| formula | space group | case | method | remark | result |
|---|---|---|---|---|---|
| Al6P3SbAs2 | Cm, no. 8 | - | DFT-r2SCAN | doubtful | electron effective mass 0.32 electron masses |
| Sc2HgIn | Fm-3m | - | r²SCAN+SOC | - | density of states within about 0.2 eV of the Fermi level 0.863 states/eV per atom; mean Fermi velocity 2.773 10⁵ m/s |
| Cu2MgSiSe2Te2 | C2, no. 5 | - | DFT-HSE06 | - | theoretical band gap 1.8 eV |
| Ti3Pt2Au | P4/mmm | - | DFT-r2SCAN | - | formation energy -0.7 eV per atom |
| In2Ge2Te7 | Fd-3m | - | vdW-DF2 | - | formation energy 0.1 eV per atom |
| SrRu2GeAs | I4mm | - | PET-OMat-S (machine-learned potential) | without LO-TO splitting | highest zone-center phonon 269 cm⁻¹ |
| NbMo5 | P4/mmm, no. 123 | - | DFT-r2SCAN | - | volume 16 Å³ per atom |
| SnCu | Cmcm, no. 63 | - | DFT-r2SCAN | - | formation energy 0.1 eV per atom |
| 4H-SnS2 | - | under 6 GPa | r²SCAN+rVV10 | - | volume 20 Å³ per atom |
| SnPtS2Te2 | P3m1 | -1% biaxial strain in the (0001) plane | r²SCAN+D3(BJ) | - | volume 25 Å³ per atom |
| Ga2Al2BP5 | R3m, no. 160 | +0.5% equibiaxial strain in (10-10) | DFT-PBEsol | - | volume 19 Å³ per atom |
| BaScSb | P4/nmm, no. 129 | - | vdW-DF3-opt1 | doubtful: the average over energy may be far from the value at the Fermi level itself, and can even change the other way | density of states within about 0.4 eV of the Fermi level 1.371 states/eV per atom |